Ru(0001)-(2×2) with 0.25 ML of O in hcp sites, Cl atom (bonded to 3 Ru of the surface) of reacted SiH2Cl2 (split into ClHSi (on O and Ru), H (on Ru) and Cl (on Ru)), coverage 0.99 × 10¹⁴ cm⁻²
functional: RPBE ΔSCF on r2SCAN+rVV10 geometries
remark: not checked against measurements; other products may be lower
Cl 2p3/2 binding energy plus the adsorbate-free surface's work function minus the 2p3/2 binding energy of Cl bonded to Si in gaseous SiH2Cl2: -2.75 eV

(101) face of alpha-cristobalite SiO2 carrying 4.9 hydroxyls per square nanometre as single silanols, Cl atom (in Cl2HMoOS; bonded to Mo; one of 2 alike) of the adsorbed product of the step O-MoOCl3* + H2S → O-MoOCl2(SH)* + HCl (earlier: MoOCl4 binds at O-H and loses Cl as HCl), coverage 0.61 × 10¹⁴ cm⁻²
functional: PBEsol ΔSCF on r2SCAN+rVV10 geometries
remark: not checked against measurements; the product may have lower forms
ΔBE(Cl 2p3/2) vs. Cl bonded to Mo in MoOCl4(g): -0.72 eV

hydroxylated α-Al2O3(0001) termination with 15.3 μ-OH/nm², Cl atom (in Cl2HHfO; bonded to Hf; accepting an H bond from O; Cl-Hf 2.43 Å) of the adsorbed product of the step O-HfCl3* + H2O → O-HfCl2(OH)* + HCl (earlier: HfCl4 binds at O-H and loses Cl as HCl), coverage 0.73 × 10¹⁴ cm⁻²
functional: r2SCAN ΔSCF on r2SCAN+rVV10 geometries
remark: not checked against measurements; the product may have lower forms
ΔBE(Cl 2p3/2) vs. Cl bonded to Hf in HfCl4(g): -3.09 eV
initial-state contribution to the Cl 2p3/2 core-level shift relative to Cl bonded to Hf in gas-phase HfCl4: -2.32 eV
Cl 2p3/2 core-level shift minus its initial-state part, relative to Cl bonded to Hf in gas-phase HfCl4: -0.77 eV

hydroxylated (001) face of monoclinic-phase HfO2 bearing 7.6 bridging OH groups per square nanometer, Cl atom (in Cl4Ta; bonded to Ta, and to Hf of the surface) of the adsorbed product of the step O-H* + TaCl5 → O-TaCl4* + HCl, coverage 0.95 × 10¹⁴ cm⁻²
functional: HSE06 ΔSCF on r2SCAN+rVV10 geometries
remark: not checked against measurements; the product may have lower forms
Cl 2p3/2 XPS chemical shift from gas-phase TaCl5 (reference averaged over its chemically distinct Cl atoms bonded to Ta): -2.06 eV

uncovered (111) face of iridium, Cl atom (bonded to Al, and to Ir of the surface) of intact adsorbed AlMeCl2, coverage 0.98 × 10¹⁴ cm⁻²
functional: r2SCAN ΔSCF on r2SCAN+rVV10 geometries
remark: not checked against measurements
core-level Cl 2p3/2 binding-energy shift (relative to Cl bonded to Al in gaseous AlMeCl2, after adding the adsorbate-free surface's work function): -1.82 eV
initial-state part of the Cl 2p3/2 shift (relative to Cl bonded to Al in gaseous AlMeCl2, after adding the adsorbate-free surface's work function): 1.22 eV
final-state (screening) part of the Cl 2p3/2 shift (relative to Cl bonded to Al in gaseous AlMeCl2, after adding the adsorbate-free surface's work function): -3.04 eV